Simulation summary

We ran rVV10 on rhombohedral Br1 H1 I1 In1 [R3m] and found that its D(E) averaged from about 0.2 eV below to about 0.2 eV above EF is 0.626 states/eV per atom and its mean carrier speed at the Fermi energy is 3.701 10⁵ m/s.

We ran WC on half-Heusler ErPtBi (+2% biaxial strain in the (001) plane) (remark: doubtful: the run may have ended in a false, metastable or unconverged electronic or spin state) and found that its D(E) averaged from about 0.2 eV below to about 0.2 eV above EF is 6.112 states/eV per atom, its mean carrier speed at the Fermi energy is 0.374 10⁵ m/s, its near-EF spin polarization is -94.25 % and its maximum local spin moment is 2.562 Bohr magnetons.

We ran DFT (LDA) on tetragonal Ag1 Ca3 In2 [P4/mmm] (remark: doubtful) and found that its D(E) averaged from about 0.2 eV below to about 0.2 eV above EF is 0.492 states/eV per atom.

When MoZn2 [R-3m] is calculated with r2SCAN+SOC, the D(E) averaged from about 0.2 eV below to about 0.2 eV above EF is 0.499 states/eV per atom and the mean carrier speed at the Fermi energy is 5.028 10⁵ m/s.

When hexagonal Al3 Cu3 Rh2 [P6̄2m] is calculated with HSE12s, the D(E) averaged from about 0.2 eV below to about 0.2 eV above EF is 0.222 states/eV per atom.

When orthorhombic Ba1 Pt1 Sn2 Tl1 [Imm2] is calculated with vdW-DF3-opt1, the D(E) averaged from about 0.2 eV below to about 0.2 eV above EF is 0.440 states/eV per atom.

When rhombohedral Co2 Ge2 Ni1 [R3m] (at 12 GPa) is calculated with hybrid DFT (HSE06), the D(E) averaged from about 0.2 eV below to about 0.2 eV above EF is 0.314 states/eV per atom.

We ran DFT (LDA) on tetragonal Rh4 Ru1 Ti5 [P4/mmm] and found that its D(E) averaged from about 0.2 eV below to about 0.2 eV above EF is 1.170 states/eV per atom.